Computed values

r²SCAN run on rhombohedral U2PS [#166] finished: mean atomic volume = 22.5 Å³ per atom